nitrogen substituting for oxygen in amorphous In2O3, at an O site with original In–O bond lengths of 2.07, 2.08 and 2.14 Å | HSE06 (remark: a learned potential made the glass; not checked against measurements, and a related check on crystals missed; a single hole may be bound too weakly; one site in one model) | Ec − ε(+/0) 0.48 eV | Ec − ε(0/-) -0.06 eV | ε(+/0) − Ev 1.56 eV | ε(0/-) − Ev 2.10 eV